Simulation summary

At the transition-state theory on r²SCAN+rVV10 with PBEsol's prefactor level, a single W adatom on Rh(111) covered by one pseudomorphic Ru layer (remark: not checked against measurements; the program warned about an electronic state; the slab's magnetism may be an artefact; the added element's arrangement is assumed) shows a rate per path of hopping in the easiest direction (25 °C) of 900 s⁻¹, a rate per path of hopping in the easiest direction (100 °C) of 70000 s⁻¹, a rate per path of hopping in the easiest direction (250 °C) of 9.9e+06 s⁻¹ and a rate per path of hopping in the easiest direction (400 °C) of 1.5e+08 s⁻¹.